Calculated properties

compound, symmetry, case, method, remark, result
BaMgAu2Ga, I-4m2, "neutral magnesium on the gold site, 25-atom cell, from the pure elements", DFT-PBEsol, -, formation enthalpy 1.33 eV
Hf3TiGa2Si4, Cm, -, DFT-r2SCAN, -, cell volume per atom 16.3 Å3/atom
In6Ga2Te6SeS, P1, -, DFT-r2SCAN, -, D(E) averaged from about 0.4 eV below to about 0.4 eV above EF 0.375 states/eV per atom
Cs3Rb3Bi2, P3m1, "(11-20) surface plane, 6.4 Å film", DFT-HSE06, doubtful: it includes the strain energy of another functional's geometry, specific surface energy 0.12 J/m2
Na2PtS2, Immm, "(010) surface plane, 16.5 Å film", HISS+SOC, -, electron affinity χ 4.30 eV
CaCo2P2, P3_221, "ruthenium-for-cobalt substitution (site 2 of 2), 1 in 12", MACE-MPA-0 (machine-learned potential), -, energy of substitution 0.16 eV
Pt8Pd, -, "(110)-oriented slab, about 12 Å thick ({100} on the underlying cubic axes), with Ir for the outermost Pt", DFT-HSE06, -, vacuum work function 6.04 eV
HgSbTeI, Cm, "(010) surface plane, 6.4 Å film", DFT (LDA), doubtful: it includes the strain energy of another functional's geometry, specific surface energy 0.45 J/m2
GeC7, Cm, -, GFN1-xTB (tight binding), -, cell volume per atom 7.2 Å3/atom
Nb4W3, R-3m, "(0001) surface, 6.5 Å film", r2SCAN+SOC, -, computed electronic band gap 0.00 eV
WMoSe3Te, P-3m1, -, r2SCAN+D3(BJ), -, a-axis length 3.357 Å; c 26.65 Å
Hf3Ge2, P4/mbm, "cobalt-for-hafnium substitution (4-fold site), 1 in 18", DFT-HSE06, -, D(E) averaged from about 0.4 eV below to about 0.4 eV above EF 0.413 states/eV per atom; spin polarisation in the vicinity of the Fermi level -0.46 %; total magnetic moment per cell 1.866 μ_B; highest spin magnetic moment among all atomic sites 2.081 μ_B
TaW3S6Se2, Pmm2, -, GFN1-xTB (tight binding), -, D(E) averaged from about 0.4 eV below to about 0.4 eV above EF 0.318 states/eV per atom
InGa4Te7, Pmn21, "neutral Ga-on-Te antisite (site 4 of 4), 24-atom cell, from the pure elements", DFT-HSE06, doubtful: it includes the strain energy of another functional's geometry, formation enthalpy 1.03 eV
SrRh2P2, P3_221, "neutral rhodium interstitial, 30-atom cell, from the pure elements", r2SCAN+D3(BJ)-ATM, -, formation enthalpy 1.27 eV
Y3AuZn2, P4/mmm, "neutral Au vacancy, 24-atom cell", DFT-r2SCAN, -, "avg. 1NN radial relaxation around the defect (+ outward, − inward) -0.023 Å; largest displacement magnitude among host-lattice atoms 0.029 Å"
NiSe, R-3m, "2D sheet, 2 layers", DFT-r2SCAN, -, vacuum work function 4.85 eV
In2GaP2As, I-4m2, "(100) surface, 4.1 Å film", DFT-PBEsol, -, valence band maximum below the vacuum level 5.10 eV
NiAgCu4Al2, R3m, -, DFT-PBEsol, -, D(E) averaged from about 0.2 eV below to about 0.2 eV above EF 0.311 states/eV per atom; Hill-averaged shear modulus GH 32.64 GPa; Young's modulus E in the Hill approximation 91.39 GPa; elastic stiffness c11 256.6 GPa; elastic stiffness c12 117.6 GPa; elastic stiffness c13 86.57 GPa
In4S3Se3, Pm, "2D sheet, 2 layers", EV93, doubtful, valence band maximum below the vacuum level 3.92 eV
Sn2ZnO3, Pmmn, "2D sheet, 1 layer", optB86b-vdW, doubtful: it includes the strain energy of another functional's geometry, ΔEf -1.27 eV/atom
AgCu3Al6, P3m1, -, DFT-HSE06, -, D(E) averaged from about 0.4 eV below to about 0.4 eV above EF 0.227 states/eV per atom
Pb7S6Te, R-3m, -, DFT-r2SCAN, -, computed widest DOS gap near the Fermi level EF 0.696 eV; computed gap between the highest occupied and lowest unoccupied levels 0.696 eV
Cs2PdAuO4, Amm2, -, HSE12s, -, D(E) averaged from about 0.4 eV below to about 0.4 eV above EF 0.382 states/eV per atom